Simulation summary

Calculations on an O atom (of a hydroxyl; neighbours Ga at 1.89 Å (which has 4 O), Ga at 2.11 Å (5 O); H at 0.971 Å; 0.97 Å from the defect) at interstitial H (charge +1; as a hydroxyl; nearest metals Ga at 2.4 Å, Ga at 2.5 Å, Ga at 3.2 Å, Ga at 3.2 Å and In at 3.5 Å) in amorphous 2:3:1 indium-gallium-zinc oxide with LAK with a full core hole on r2SCAN geometries (remark: such values missed their lab check; a learned potential made the glass; includes a lasting rearrangement of the glass) yield an O K-edge NEXAFS onset shift referenced to the same atom without the defect of 1.31 eV and an E_centroid(with defect) − E_centroid(without defect) for the same atom's O K-edge absorption of 0.67 eV.
Calculations on an O atom (neighbours In at 2.06 Å (which has 5 O), In at 2.07 Å (5 O), In at 2.08 Å (6 O); 2.41 Å from the defect) at an O vacancy (charge +2; the missing O was bonded to 4 In; nearest metals In at 2.4 Å, In at 2.4 Å, In at 2.6 Å, In at 2.7 Å and Ga at 3.3 Å) in amorphous 3:2:1 indium-gallium-zinc oxide with r2SCAN with half a core hole (remark: such values missed their lab check; a learned potential made the glass; includes a lasting rearrangement of the glass) yield an O K-edge NEXAFS onset shift referenced to the same atom without the defect of -0.31 eV and an E_centroid(with defect) − E_centroid(without defect) for the same atom's O K-edge absorption of -0.12 eV.
With r2SCAN with a full core hole, we obtain for an O atom (neighbours In at 2.05 Å (which has 5 O), In at 2.13 Å (4 O), In at 2.19 Å (5 O); 3.24 Å from the defect) at an O vacancy (charge 0; the missing O was bonded to 3 In and 1 Zn; nearest metals In at 2.0 Å, In at 2.1 Å, In at 2.5 Å, Zn at 2.8 Å and In at 3.0 Å) in a-InZnO (In:Zn = 2:1) (remark: such values missed their lab check; a learned potential made the glass; it may ionize in a larger cell) an O K-edge NEXAFS onset shift referenced to the same atom without the defect of -0.93 eV and an E_centroid(with defect) − E_centroid(without defect) for the same atom's O K-edge absorption of 0.11 eV.
With LAK with a full core hole on r2SCAN geometries, we obtain for an O atom (of a hydroxyl; neighbours Ga at 1.94 Å (which has 5 O), In at 2.31 Å (6 O); H at 0.968 Å; 0.97 Å from the defect) at interstitial H (charge +1; as a hydroxyl; nearest metals Ga at 2.4 Å, Ga at 2.6 Å, In at 2.8 Å, In at 3.1 Å and Zn at 3.3 Å) in a-InGaZnO4 (low density, 5.24 g/cc) (remark: such values missed their lab check; a learned potential made the glass; includes a lasting rearrangement of the glass) an O K-edge NEXAFS onset shift referenced to the same atom without the defect of 2.01 eV and an E_centroid(with defect) − E_centroid(without defect) for the same atom's O K-edge absorption of 0.83 eV.